| Compound | Space group | Functional | Formation energy [eV atom⁻¹] |
|---|---|---|---|
| monoclinic Mo2SiGe3 | C2 | GGA-PBEsol | -0.22 |
| monoclinic mercury zinc sulfide HgZnS2 | Cm | BEEF-vdW | -0.45 |